Computed values

Formula	System	Method	Shortest Sn-Sn distance within the cluster [Å]	Shortest distance to a surface O atom [Å]	Net Bader charge on the cluster [e]	Net Hirshfeld spin moment on the cluster [μB]	Adhesion energy against the free cluster frozen in this shape (positive if bound) [eV]
adsorbed tin cluster of 5 atoms on clean α-Al₂O₃(0001)	most stable structure that is 3D or stands on the surface	r²SCAN+rVV10	2.76	2.22	0.12	0.0	3.55